First-principles data

SiH2Br2(ads) on hex. MoSi2(10-11) (Si-term.)
functional: rev-vdW-DF2
intra-adsorbate Br–Si bond length: 2.23 Å
intra-adsorbate Si–H bond length: 1.48 Å